| Crystal | System | Functional | Remark | Configuration coordinate displacement ΔQ for the 0/-1 transition [amu^½ Å] |
|---|---|---|---|---|
| V_O near the interfaces of SiO2 on the two polar faces of 4H-SiC | interface 2, 4H-SiC (000-1) (C face)/amorphous SiO2, d = 1.7 Å into the SiO2, site bonded to 2 Si atoms | HSE06 | one site in one model; this method missed its lab check; includes rebonding | 12.2 |